DFT results

With r2SCAN+rVV10//rev-vdW-DF2, we obtain for the reaction chd* → cyclo[CH2CHCHCHCHCH]* + H* on Ru(0001) precovered with 5.9 Cl per nm² (1.02 nm² cell, chd: 1,3-cyclohexadiene) (remark: not checked against measurements) a reaction energy (each species adsorbed separately) of -0.40 eV.
Calculations on the ALD surface step CH3OH* + Cl* → CH3O* + HCl* on Mo(110) with 8.9 nm⁻² of preadsorbed Cl (A = 1.12 nm²) with r2SCAN+rVV10//rev-vdW-DF2 (remark: not checked against measurements; the layer rearranges into a higher form than its reference, and a lower one may exist) yield a reaction energy (each species adsorbed separately) of -0.13 eV.
With rev-vdW-DF2//r2SCAN+rVV10, we obtain for the reaction ZnEt2 → ZnEt* + Et* (dissociative adsorption) on clean (111) surface of Ni (surface supercell of 0.83 nm²) (remark: not checked against measurements) a reaction energy (from the separated reactants to the product) of -1.95 eV and a reaction energy (from the separated reactants to the product, at the best site found) of -2.02 eV.
Calculations on C2H6* → C2H5* + H* on Al/Cu-terminated η2-CuAl(001) (axes b < c < a) with optB88-vdW//rev-vdW-DF2 (remark: not checked against measurements) yield a reaction energy (each species adsorbed separately) of -0.16 eV.
Calculations on the etch step *TiF3 + HF(g) → *TiF3-F + H (on 1 O), where F is shared with Ti, Sr and Sr (HF splitting its H-F bond; once the site has reacted with 3 HF) on clean TiO2-terminated (001) surface of tetragonal SrTiO3 (cell area 1.21 nm²) with ωB97M-V//r2SCAN+rVV10 (remark: not checked against measurements; other bonds change too; the product isn't quite the equation's) yield a reaction energy (from the separated reactants to the product) of -1.65 eV.
Calculations on the reaction cyclo[CCCH2CH2CCHCH2CH]* → cyclo[CCCH2CH2CCCH2CH]* + H* on Ir(100) with RPBE//rev-vdW-DF2 (remark: not checked against measurements) yield a reaction energy (each species adsorbed separately) of -0.50 eV.
With rev-vdW-DF2, we obtain for SiHCl3* → SiHCl2* + Cl* over Si-terminated NiSi2(111) in the presence of 1.7 PF3 per nm² (A = 1.15 nm²) (remark: not checked against measurements; an adsorbed state may be short-lived) a reaction energy (each species adsorbed separately) of -1.09 eV.
Calculations on the ligand transfer F* + TiCl4 → Cl* + TiFCl3, which hands Cl to a top Sn atom (originally bonded to 6 F; already with 1 Cl in place of as many F) on (001) facet of SnF4 (cell area 1.65 nm²) with ωB97M-V//r2SCAN+rVV10 (remark: not checked against measurements; the product has a lower form) yield a reaction energy (from the separated reactants to the separated products) of 1.40 eV and a desorption energy of the gaseous product of 1.19 eV.
Calculations on the reaction Hf(MeCp)2* → Hf(cyclo[C(CH2)CHCHCHCH])(MeCp)* + H* on Si-terminated HfSi(210) (axes b < c < a) with optB88-vdW//rev-vdW-DF2 (remark: this method puts whole depositions too far uphill; an adsorbate's ring lies on the surface, and has nearly left its metal) yield a reaction energy (each species adsorbed separately) of -0.22 eV.
Calculations on the reaction Al-O + H2 → Al-H + H-O of one molecule with one Al-O bond in HfAl2O5 glass (lowest value found among bonds of this type) with r2SCAN on r2SCAN+rVV10 geometries (remark: the same calculation in r2SCAN+rVV10 missed its lab check on reaction energies; a learned potential made the glass; the search is unsure in glasses with a metal; the attacked bond doesn't fully break) yield a reaction energy (from the free gas and the empty glass, negative if favourable) of 0.73 eV.
With rev-vdW-DF2, we obtain for the reaction Hf(N(CH3)2)4(NH3)* → Hf(N(CH3)2)4(NH2)* + H* on Hf/N-terminated HfN(100) (remark: this method puts whole depositions too far uphill) a reaction energy (each species adsorbed separately) of -1.84 eV.
Calculations on the reaction CHOH* → HCO* + H* on N-terminated ε-TaN(10-11) with rev-vdW-DF2 (remark: not checked against measurements) yield a reaction energy (each species adsorbed separately) of -1.99 eV.
With r2SCAN on r2SCAN+rVV10 geometries, we obtain for the reaction Si-O + H2S → Si-SH + H-O of one molecule with one Si-O bond in borophosphosilicate glass with a 3:2:14 molar ratio of boron to phosphorus to silicon (model composition Si28B6P4O75) (lowest value found among bonds of this type) (remark: the same calculation in r2SCAN+rVV10 missed its lab check on reaction energies; the glass is a bond-switching model) a reaction energy (from the free gas and the empty glass, negative if favourable) of 0.40 eV.
With RPBE//rev-vdW-DF2, we obtain for the elementary step Ru(CH3C(CH)C(CH2)CH3)* ⟶ Ru* + CH3C(CH)C(CH2)CH3* on Al/Ru-terminated RuAl(110) (remark: this method puts whole depositions too far uphill) a reaction energy (each species adsorbed separately) of 0.28 eV.
With RPBE//r2SCAN+rVV10, we obtain for the etch step (*GeH)(*Si)2SiH + H(g) → (*Si)2SiH2 + *GeH• (H• breaking the Si-Ge dimer bond, from the Si side) on (2×1)-reconstructed Si0.5Ge0.5(100) surface with each dimer atom terminated by one hydrogen atom (at a site with one Si that starts bonded to H at 1.49, Si at 2.35, Si at 2.36 and Ge at 2.46 Å, whose 2.46 Å bond breaks, 1.22 nm² cell) (remark: not checked against measurements; one random arrangement of the alloy) a reaction energy (from the separated reactants to the product) of -1.32 eV.
Calculations on the reaction SiCl3* → SiCl2* + Cl* (further dissociation; following Si2Cl6 → SiCl3* + SiCl3*; the grafted Si is bonded to one Si of the surface; SiCl3 = trichlorosilyl) on bare Si(100), with buckled dimers (p(2×2)) (surface supercell of 1.18 nm²) with r2SCAN+rVV10 (remark: not checked against measurements) yield a reaction energy of -0.47 eV and a reaction energy (to the product, at the best site found) of -0.89 eV.
With RPBE//rev-vdW-DF2, we obtain for the reaction Ti(cyclo[CCHCHCHCH])(Cp)* → Ti(Cp)* + cyclo[CCHCHCHCH]* on N/Ti-terminated TiN(100) (remark: this method puts whole depositions too far uphill) a reaction energy (each species adsorbed separately) of 1.51 eV.
Calculations on the surface step CHCHCCH(O)CH2CH2CC* + O* → CHCHCCH(O)CH2CHCC* + OH* on the (100) face of rhodium with RPBE//rev-vdW-DF2 (remark: not checked against measurements) yield a reaction energy (each species adsorbed separately) of 0.49 eV.
Calculations on the reaction SiH3Cl* → SiH2Cl* + H* on Si-terminated IrSi(011) (axes b < a < c) precovered with 4.4 PF3 per nm² (1.57 nm² cell) with RPBE//rev-vdW-DF2 (remark: not checked against measurements) yield a reaction energy (each species adsorbed separately) of 0.23 eV.
With ωB97M-V//r2SCAN+rVV10, we obtain for the etch step (*O)2Si(OH)2 + HCl(g) + H2O(g) → (*O)2SiCl(OH) + H2O(g) + H2O(g) (HCl replacing OH, with H2O as the proton's relay) on α-quartz SiO2(0001) with 9.7 Q2 silanols (OH groups) per nm² (cell area 1.44 nm²) (remark: not checked against measurements) a reaction energy (from the separated reactants to the separated products) of 0.48 eV, a reaction energy (from the separated reactants to the adsorbed products, before desorption) of -0.20 eV and a desorption energy of both gaseous products of 0.68 eV.
With RPBE//rev-vdW-DF2, we obtain for the reaction Si2H6* → 2 SiH3* on Si-terminated TaSi2(10-12) precovered with 11.8 Si per nm² (A = 1.53 nm²) (remark: not checked against measurements) a reaction energy (each species adsorbed separately) of -1.47 eV.
With r2SCAN+rVV10, we obtain for the ligand transfer O* + SOBr2 → O-SOBr* + Br*, which hands Br to a top Mo atom (originally bonded to 6 O) on bare α-MoO3(010) (1.29 nm² cell) (remark: not checked against measurements; the ligand ends on another atom; the slab may be too thin) a reaction energy (from the separated reactants to the product, at the best site found) of 0.64 eV.
With rev-vdW-DF2, we obtain for the reaction Ni(tmeda)* → Ni(CH3N(CH3)CH2CHN(CH3)CH3)* + H* on Al-terminated NiAl(100) (tmeda: tetramethylethylenediamine) (remark: this method puts whole depositions too far uphill) a reaction energy (each species adsorbed separately) of -0.44 eV.
With rev-vdW-DF2 on r2SCAN+rVV10 geometries, we obtain for the reaction La-O + HF → La-F + H-O of one molecule with one La-O bond in amorphous La2Hf2O7 (at one 2.4 Å bond picked as typical, with the attacked La bonded to 7 O, and the leaving O to 1 Hf and 2 La at angles of 100° and 106° to the bond) (remark: the same calculation in r2SCAN+rVV10 missed its lab check on reaction energies; a learned potential made the glass; other bonds change too; the search is unsure in glasses with a metal; the molecule falls apart with no barrier; the attacked bond doesn't fully break) a reaction energy (from the free gas and the empty glass, negative if favourable) of -1.03 eV.
Calculations on the reaction (MeCp)* → cyclo[C(CH3)CHCCHCH]* + H* on Al-terminated D023-ZrAl3(110) with r2SCAN+rVV10//rev-vdW-DF2 (remark: not checked against measurements) yield a reaction energy (each species adsorbed separately) of 0.33 eV.
With r2SCAN+rVV10, we obtain for the reaction La-O + CH3OH → La-OCH3 + H-O of one molecule with one La-O bond in amorphous La2Si2O7 (at one 2.36 Å bond picked for a low transition state, with the attacked La bonded to 6 O, and the leaving O to 1 Si and 2 La at angles of 101° and 165° to the bond) (remark: this method missed its lab check on reaction energies; a learned potential made the glass; other bonds change too; the search is unsure in glasses with a metal) a reaction energy (from the free gas and the empty glass, negative if favourable) of -0.70 eV.
With rev-vdW-DF2, we obtain for SiBr3CH3(ads) → SiBr2CH3(ads) + Br(ads) on C54-TiSi2(131) (Si/Ti termination, a < b < c) (remark: not checked against measurements) a reaction energy (each species adsorbed separately) of -2.37 eV.
With RPBE//r2SCAN+rVV10, we obtain for the etch step (*N)2(*NH)SiF + H2O(g) → (*N)(*NH)SiF(OH) + *NH (H2O breaking the Si-N back bond (to *N)) on amorphous Si3N4 terminated with 4.3 F atoms and 4.3 NH groups per nm² (Si site, starting coordination 1 F (1.59 Å) + 3 N (1.69, 1.80, 1.84 Å), rupture of the 1.84 Å bond, lateral cell area 1.16 nm²) (remark: not checked against measurements; its edge-sharing tetrahedra may be unusually reactive; one patch of a glass that a learned potential made; one site of one small amorphous model; the surface is metastable, as it has a lower form) a reaction energy (from the separated reactants to the product) of -1.36 eV.
Calculations on the elementary step AlHCl2* → AlCl2* + H* on the Al/Cu-terminated θ-CuAl2(101) surface with rev-vdW-DF2 (remark: this method puts whole depositions too far uphill) yield a reaction energy (each species adsorbed separately) of -0.14 eV.
Calculations on the Langmuir–Hinshelwood step WCl6* + AlH3* → WCl5* + AlH3Cl* on W(110) with rev-vdW-DF2 (remark: this method puts whole depositions too far uphill) yield a reaction energy (each species adsorbed separately) of -3.93 eV.
With r2SCAN+rVV10, we obtain for the reaction P-O + HBr → P-Br + H-O of one molecule with one P-O bond in phosphosilicate glass with one P to eight Si (modelled as Si32P4O74) (at one 1.6 Å bond picked for a low transition state, with the attacked P bonded to 4 O, and the leaving O to 2 P at an angle of 133° to the bond) (remark: this method missed its lab check on reaction energies; the glass is a bond-switching model) a reaction energy (from the free gas and the empty glass, negative if favourable) of 0.82 eV.
Calculations on SiHN(CH3)2(a) → N(CH3)2(a) + SiH(a), Ti5Si3(0001), Si/Ti termination with r2SCAN+rVV10//rev-vdW-DF2 (remark: not checked against measurements; run without spin, with rev-vdW-DF2's change with spin added; the program warned about an electronic state) yield a reaction energy (each species adsorbed separately) of -0.05 eV.